We ran r2SCAN+D3(BJ)-ATM on BeZn2SeTe2 in P63mc and found that its harmonic average of the effective mass of holes over crystal directions is 0.314 m_0.